First-principles data

Q: What does MACE-MPA-0 (machine-learned potential) give for a (10-10) slab of delta′-niobium(III) nitride (P6_3/mmc, No. 194) (7.7 Å thick film)?
A: The surface energy per unit area is 1.74 J/m^2.

Task: estimate the DFT-r2SCAN result for a neutral N vacancy in η-Hf3N2 (R-3m) (35-atom cell, N-rich) (remark: doubtful).
Answer: defect formation enthalpy ΔH_f 4.09 eV

Q: What does DFT-PBE give for Mn2CoNi (P4/mmm, No. 123)?
A: The near-Fermi-level density of states (DOS, window half-width ≈ 0.2 eV) is 0.780 states/eV per atom, the average Fermi velocity is 2.591 10⁵ m/s, the spin polarisation of the electronic states near the Fermi level is 44.21 % and the largest single-site spin moment (m_max) is 3.166 μ_B.

Q: What does MACE-MPA-0 (machine-learned potential) give for Cs3SnPb2Br9 (P-3m1) (remark: doubtful: the cell and its end members may not have kept one structure)?
A: The enthalpy of mixing ΔH_mix from the Pm-3m end members CsPbBr3 and CsSnBr3 is 2.083 meV atom⁻¹.

Task: estimate the PET-OMat-S+D3(BJ) (machine-learned potential) result for a neutral Sn vacancy (site 3 of 4) in Sn4S7Se (Pm) (24-atom cell, from the pure elements).
Answer: defect formation enthalpy ΔH_f 4.10 eV

Task: estimate the DFT-PBE result for a (1 1 0) slab of WNi (P4/mmm, No. 123) (11.3 Å thick film) (remark: doubtful: it includes the strain energy of another functional's geometry).
Answer: surface energy per unit area 2.77 J/m^2

Task: estimate the DFT-r2SCAN result for Fe2AlO4 spinel (Fd-3m) (remark: doubtful: it includes the strain energy of another functional's geometry).
Answer: ΔH_f -2.19 eV/atom

Task: estimate the DFT-PBE result for a (11-20) slab of PdNi (R-3m, No. 166) (8.0 Å thick film).
Answer: near-Fermi-level density of states (DOS, window half-width ≈ 0.2 eV) 1.596 states/eV per atom, spin polarisation of the electronic states near the Fermi level -80.63 % and largest single-site spin moment (m_max) 0.937 μ_B

Q: What does PET-OMAD-S (machine-learned potential) give for C_i⁰ in copper (Fm-3m, No. 225) (27-atom cell, chemical potentials of the pure elements)?
A: The defect formation enthalpy ΔH_f is 2.64 eV.

Task: estimate the DFT-PBE result for the (11-20) surface of CdMnTe2 (R3m) (6.9 Å film) (remark: not the ground state).
Answer: average nearest-neighbor distance 2.727 Å, z_max − z_min of the slab's atomic positions 5.056 Å and minimum interatomic distance 2.675 Å

Q: What does DFT-PBE give for a (11-20) slab of Au2CuSn3 (R-3c, No. 167) (3.7 Å thick film)?
A: The near-Fermi-level density of states (DOS, window half-width ≈ 0.2 eV) is 0.622 states/eV per atom.

Q: What does DFT (LDA) give for a (1 1 1) slab of cerium hexaboride (Pm-3m, No. 221) (7.1 Å thick film) (remark: doubtful: it includes the strain energy of another functional's geometry)?
A: The surface energy per unit area is 1.90 J/m^2.

Task: estimate the DFT-PBE result for Ti_Sc in half-Heusler ScAuSn (site fraction 1/8) (remark: doubtful).
Answer: total spin moment m_s of the cell 0.322 μ_B and largest single-site spin moment (m_max) 0.189 μ_B

Q: What does DFT-PBE give for the (11-20) surface of CoAg (P-6m2) (5.4 Å film)?
A: The surface energy per unit area is 1.06 J/m^2.

Task: estimate the DFT-PBE result for Hf4TiCrC2N4 (Amm2) (remark: doubtful: it includes the strain energy of another functional's geometry).
Answer: enthalpy of mixing ΔH_mix from the I4mm end members Hf2TiCN2 and Hf2CrCN2 4.061 meV atom⁻¹

Task: estimate the DFT-PBEsol result for CaMnFeP2 (I-4m2, No. 119).
Answer: average volume per atom 14.2 A^3/atom